[HISS] α-quartz silicon dioxide (P3₂21, No. 154), As atom occupying a Si lattice site complexed with an O-site vacancy (As_Si–V_O), net spin 0 μB at charge +1 and 1 μB at charge 0, in a metastable form at charge 0 (remark: such values missed their lab check): energy released on relaxing charge state +1 from the equilibrium geometry of charge state 0 to its own = 3.12 eV
[HSE06] 4H-silicon carbide, F atom occupying a C lattice site complexed with a Si-site vacancy (F_C–V_Si), on the hexagonal site of C and the quasi-cubic site of Si, net spin 1 μB at charge 0 and 0 μB at charge -1 (remark: such values missed their lab check): energy released on relaxing charge state 0 from the equilibrium geometry of charge state -1 to its own = 0.35 eV, Huang–Rhys factor in charge state 0, starting from the geometry of charge state -1 = 4.8, accepting-mode phonon energy ħΩ for charge state 0, along the 0/-1 configuration coordinate = 64 meV, energy released on relaxing charge state -1 from the equilibrium geometry of charge state 0 to its own = 0.39 eV, Huang–Rhys factor in charge state -1, starting from the geometry of charge state 0 = 5.1, accepting-mode phonon energy ħΩ for charge state -1, along the 0/-1 configuration coordinate = 70 meV
[DD-r2SCAN] ordered Hf₀.₅Zr₀.₅O₂ (Pc, No. 7), Zr-site vacancy (V_Zr), net spin 0 μB at charge 0 and 1 μB at charge -1 (remark: the same atoms are lower as another defect; a lower electronic state was found; such values missed their lab check): energy released on relaxing charge state 0 from the equilibrium geometry of charge state -1 to its own = 2.47 eV, energy released on relaxing charge state -1 from the equilibrium geometry of charge state 0 to its own = 4.30 eV
[r2SCAN] monoclinic ZrO2 (P21/c), Ru on Zr's site, net spin 0 μB at charge -2 and 1 μB at charge -3 (remark: a lower electronic state was found; one charge is never the lowest (negative U); one charge would lose its carrier to a band; such values missed their lab check): energy released on relaxing charge state -2 from the equilibrium geometry of charge state -3 to its own = 2.17 eV
[HSE06] AlN (aluminum nitride), Si atom occupying a N lattice site (Si_N), net spin 0 μB at charge +5 and 1 μB at charge +4, in a metastable form at charge +4 (remark: the same atoms are lower as another defect; it has rearranged away from the named sites; one charge is never the lowest (negative U); an unsure charge correction; such values missed their lab check): energy released on relaxing charge state +5 from the equilibrium geometry of charge state +4 to its own = 2.16 eV, energy released on relaxing charge state +4 from the equilibrium geometry of charge state +5 to its own = 1.38 eV
[DD-r2SCAN] beta-silicon nitride, C atom occupying a Si lattice site complexed with the H interstitial (C_Si–Hᵢ), net spin 1 μB at charge 0 and 0 μB at charge -1, in a metastable form at charge 0 (remark: it has rearranged away from the named sites; one charge is never the lowest (negative U); such values missed their lab check): energy released on relaxing charge state 0 from the equilibrium geometry of charge state -1 to its own = 0.95 eV, Huang–Rhys factor in charge state 0, starting from the geometry of charge state -1 = 12, accepting-mode phonon energy ħΩ for charge state 0, along the 0/-1 configuration coordinate = 74 meV, energy released on relaxing charge state -1 from the equilibrium geometry of charge state 0 to its own = 1.01 eV, Huang–Rhys factor in charge state -1, starting from the geometry of charge state 0 = 11, accepting-mode phonon energy ħΩ for charge state -1, along the 0/-1 configuration coordinate = 83 meV
[HISS] α-Al2O3 (R-3c), S on O's site, net spin 1 μB at charge +1 and 0 μB at charge 0 (remark: one charge is never the lowest (negative U); such values missed their lab check): energy released on relaxing charge state +1 from the equilibrium geometry of charge state 0 to its own = 1.25 eV, Huang–Rhys factor in charge state +1, starting from the geometry of charge state 0 = 18, accepting-mode phonon energy ħΩ for charge state +1, along the +1/0 configuration coordinate = 62 meV, energy released on relaxing charge state 0 from the equilibrium geometry of charge state +1 to its own = 1.35 eV, Huang–Rhys factor in charge state 0, starting from the geometry of charge state +1 = 18, accepting-mode phonon energy ħΩ for charge state 0, along the +1/0 configuration coordinate = 67 meV
[HSE06] monoclinic hafnia, N atom occupying an O lattice site (N_O), on the O site with 3 Hf neighbours at a mean 2.08 Å, net spin 1 μB at charge +4 and 0 μB at charge +3, in a metastable form at charge +4 (remark: it has rearranged away from the named sites; one charge is never the lowest (negative U); such values missed their lab check): energy released on relaxing charge state +4 from the equilibrium geometry of charge state +3 to its own = 1.37 eV, Huang–Rhys factor in charge state +4, starting from the geometry of charge state +3 = 34, accepting-mode phonon energy ħΩ for charge state +4, along the +4/+3 configuration coordinate = 36 meV, energy released on relaxing charge state +3 from the equilibrium geometry of charge state +4 to its own = 1.38 eV, Huang–Rhys factor in charge state +3, starting from the geometry of charge state +4 = 36, accepting-mode phonon energy ħΩ for charge state +3, along the +4/+3 configuration coordinate = 34 meV
[HISS] c-indium(III) oxide, Cr atom occupying an In lattice site (Cr_In), on the In site with 6 O neighbours at a mean 2.18 Å, net spin 2 μB at charge +1 and 3 μB at charge 0, in a metastable form at charge +1 (remark: such values missed their lab check): energy released on relaxing charge state +1 from the equilibrium geometry of charge state 0 to its own = 1.00 eV, Huang–Rhys factor in charge state +1, starting from the geometry of charge state 0 = 17, accepting-mode phonon energy ħΩ for charge state +1, along the +1/0 configuration coordinate = 54 meV, energy released on relaxing charge state 0 from the equilibrium geometry of charge state +1 to its own = 1.06 eV, Huang–Rhys factor in charge state 0, starting from the geometry of charge state +1 = 19, accepting-mode phonon energy ħΩ for charge state 0, along the +1/0 configuration coordinate = 51 meV
[r2SCAN] wurtzite GaN (P63mc), Os on Ga's site, net spin 2 μB at charge +3 and 1 μB at charge +2 (remark: such values missed their lab check): energy released on relaxing charge state +3 from the equilibrium geometry of charge state +2 to its own = 0.48 eV, Huang–Rhys factor in charge state +3, starting from the geometry of charge state +2 = 12, accepting-mode phonon energy ħΩ for charge state +3, along the +3/+2 configuration coordinate = 32 meV, energy released on relaxing charge state +2 from the equilibrium geometry of charge state +3 to its own = 0.47 eV, Huang–Rhys factor in charge state +2, starting from the geometry of charge state +3 = 12, accepting-mode phonon energy ħΩ for charge state +2, along the +3/+2 configuration coordinate = 32 meV
[HISS] Si (silicon), substitutional Au impurity complexed with the F interstitial (Au_Si–Fᵢ), net spin 2 μB at charge 0 and 1 μB at charge -1 (remark: it has rearranged away from the named sites; the spin is unsure; such values missed their lab check): energy released on relaxing charge state 0 from the equilibrium geometry of charge state -1 to its own = 0.26 eV, energy released on relaxing charge state -1 from the equilibrium geometry of charge state 0 to its own = 0.20 eV
[HISS] InGaZnO₄ (IGZO) (P2/m, No. 10), Pt atom occupying a Ga lattice site (Pt_Ga), with its cations ordered, net spin 0 μB at charge +1 and 1 μB at charge 0 (remark: a lower electronic state was found; such values missed their lab check): energy released on relaxing charge state +1 from the equilibrium geometry of charge state 0 to its own = 1.25 eV, Huang–Rhys factor in charge state +1, starting from the geometry of charge state 0 = 26, accepting-mode phonon energy ħΩ for charge state +1, along the +1/0 configuration coordinate = 44 meV, energy released on relaxing charge state 0 from the equilibrium geometry of charge state +1 to its own = 1.25 eV, Huang–Rhys factor in charge state 0, starting from the geometry of charge state +1 = 30, accepting-mode phonon energy ħΩ for charge state 0, along the +1/0 configuration coordinate = 38 meV
[r2SCAN] beta-gallium(III) oxide (C2/m, No. 12), W atom occupying a Ga lattice site (W_Ga), on the Ga site with 6 O neighbours at a mean 2.00 Å, net spin 0 μB at charge +3 and 1 μB at charge +2 (remark: such values missed their lab check): energy released on relaxing charge state +3 from the equilibrium geometry of charge state +2 to its own = 1.01 eV, Huang–Rhys factor in charge state +3, starting from the geometry of charge state +2 = 22, accepting-mode phonon energy ħΩ for charge state +3, along the +3/+2 configuration coordinate = 39 meV, energy released on relaxing charge state +2 from the equilibrium geometry of charge state +3 to its own = 1.03 eV, Huang–Rhys factor in charge state +2, starting from the geometry of charge state +3 = 22, accepting-mode phonon energy ħΩ for charge state +2, along the +3/+2 configuration coordinate = 40 meV
[HSE06] diamond (carbon), lattice vacancy (V_C), net spin 2 μB at charge 0 and 3 μB at charge -1, in a metastable form at charge 0 (remark: such values missed their lab check): energy released on relaxing charge state 0 from the equilibrium geometry of charge state -1 to its own = 0.11 eV, Huang–Rhys factor in charge state 0, starting from the geometry of charge state -1 = 1.4, accepting-mode phonon energy ħΩ for charge state 0, along the 0/-1 configuration coordinate = 78 meV, energy released on relaxing charge state -1 from the equilibrium geometry of charge state 0 to its own = 0.10 eV, Huang–Rhys factor in charge state -1, starting from the geometry of charge state 0 = 1.4, accepting-mode phonon energy ħΩ for charge state -1, along the 0/-1 configuration coordinate = 76 meV
[r2SCAN] ZnO (zinc(II) oxide), N interstitial (Nᵢ), net spin 2 μB at charge +1 and 1 μB at charge 0 (remark: such values missed their lab check): energy released on relaxing charge state +1 from the equilibrium geometry of charge state 0 to its own = 0.89 eV, Huang–Rhys factor in charge state +1, starting from the geometry of charge state 0 = 24, accepting-mode phonon energy ħΩ for charge state +1, along the +1/0 configuration coordinate = 32 meV, accepting-mode phonon energy ħΩ for charge state 0, along the +1/0 configuration coordinate = 35 meV
[DD-r2SCAN] zinc-blende SiGe (F-43m), Ni on Si's site, an ordered alloy, net spin 1 μB at charge -1 and 2 μB at charge -2 (remark: the spin is unsure; such values missed their lab check): energy released on relaxing charge state -1 from the equilibrium geometry of charge state -2 to its own = 0.07 eV, Huang–Rhys factor in charge state -1, starting from the geometry of charge state -2 = 4.8, accepting-mode phonon energy ħΩ for charge state -1, along the -1/-2 configuration coordinate = 14 meV, energy released on relaxing charge state -2 from the equilibrium geometry of charge state -1 to its own = 0.10 eV, Huang–Rhys factor in charge state -2, starting from the geometry of charge state -1 = 6.8, accepting-mode phonon energy ħΩ for charge state -2, along the -1/-2 configuration coordinate = 14 meV
[r2SCAN] GaAs (gallium(III) arsenide), vanadium atom occupying a Ga lattice site, net spin 2 μB at charge 0 and 3 μB at charge -1 (remark: one charge would lose its carrier to a band; such values missed their lab check): energy released on relaxing charge state 0 from the equilibrium geometry of charge state -1 to its own = 0.15 eV, Huang–Rhys factor in charge state 0, starting from the geometry of charge state -1 = 11, accepting-mode phonon energy ħΩ for charge state 0, along the 0/-1 configuration coordinate = 13 meV, energy released on relaxing charge state -1 from the equilibrium geometry of charge state 0 to its own = 0.13 eV, Huang–Rhys factor in charge state -1, starting from the geometry of charge state 0 = 9.9, accepting-mode phonon energy ħΩ for charge state -1, along the 0/-1 configuration coordinate = 13 meV
[HISS] Ge (germanium), substitutional Y impurity (Y_Ge), net spin 0 μB at charge +1 and 1 μB at charge 0 (remark: it has rearranged away from the named sites; one charge is never the lowest (negative U); such values missed their lab check): energy released on relaxing charge state +1 from the equilibrium geometry of charge state 0 to its own = 0.05 eV, Huang–Rhys factor in charge state +1, starting from the geometry of charge state 0 = 4.2, accepting-mode phonon energy ħΩ for charge state +1, along the +1/0 configuration coordinate = 13 meV, energy released on relaxing charge state 0 from the equilibrium geometry of charge state +1 to its own = 0.07 eV, Huang–Rhys factor in charge state 0, starting from the geometry of charge state +1 = 4.6, accepting-mode phonon energy ħΩ for charge state 0, along the +1/0 configuration coordinate = 14 meV
[HSE06] 3C-gallium monophosphide, Tc at the Ga position, net magnetization 0 μB (q = 0), 1 μB (q = -1) (remark: such values missed their lab check): energy released on relaxing charge state 0 from the equilibrium geometry of charge state -1 to its own = 0.19 eV, Huang–Rhys factor in charge state 0, starting from the geometry of charge state -1 = 9.3, accepting-mode phonon energy ħΩ for charge state 0, along the 0/-1 configuration coordinate = 18 meV, energy released on relaxing charge state -1 from the equilibrium geometry of charge state 0 to its own = 0.18 eV, Huang–Rhys factor in charge state -1, starting from the geometry of charge state 0 = 9.1, accepting-mode phonon energy ħΩ for charge state -1, along the 0/-1 configuration coordinate = 18 meV